Simulation summary

[r²SCAN+rVV10] Ag2CuSbTe4 (space group I-42m): calculated E_g = 0.00 eV
[hybrid DFT (HSE06)] SrPt2As2 (space group P2_1/c, monoclinic): calculated E_g = 0.62 eV; vs observed: SrPt2As2 (incommensurate orthorhombic variant of CaBe2Ge2 type): band gap 0 eV (a metal, no gap)
[hybrid DFT (HSE06)] SiO2 (silica) (space group Pm, monoclinic): calculated E_g = 7.55 eV; vs observed: SiO2 (phase not stated): band gap 9.0 eV (300 K)
[DFT (r2SCAN)] MgMnPt (space group P4/nmm): calculated E_g = 0.00 eV
[hybrid DFT (HSE06)] Pb2TiPoO6 (space group R3m, rhombohedral): calculated E_g = 3.96 eV
[hybrid DFT (HSE06)] Fe2ZnGa4Ge (space group Pnnm, orthorhombic): calculated E_g = 0.75 eV
[hybrid DFT (HSE06)] La6Y5ScO18 (space group P2_1/c, monoclinic): calculated E_g = 6.11 eV
[hybrid DFT (HSE06)] GeAs2Te4 (space group C2/m, monoclinic): calculated E_g = 0.51 eV